Simulation summary

Calculations on interstitial hydrogen near the interface between amorphous Al<sub>2</sub>O<sub>3</sub> and the underlying amorphous InGaZnO<sub>4</sub> (within amorphous InGaZnO<sub>4</sub>, 0.8 Å off interface 1, attached to 1 O in charge state q = +1, to 1 Ga and 1 Zn in charge state q = -1) with HISS (remark: one site in one model; shallow levels aren't counted) yield a stable charge state across the a-InGaZnO<sub>4</sub> band gap of 1 e. With rev-vdW-DF2, we obtain for SiH<sub>2</sub>OC(CH<sub>3</sub>)(CHC(CH<sub>3</sub>)(O)) on the Co/Si-terminated CoSi(100) surface a minimum adsorbate–surface C–Co distance of 2.08 angstrom, a minimum adsorbate–surface C–Si distance of 2.00 angstrom, a minimum adsorbate–surface O–Si distance of 1.72 angstrom, a minimum adsorbate–surface Si–Co distance of 2.25 angstrom, a shortest bond between an Si atom of the adsorbate and an Si atom of the surface of 2.69 angstrom and a minimum adsorbate–surface H–Co distance of 1.55 angstrom.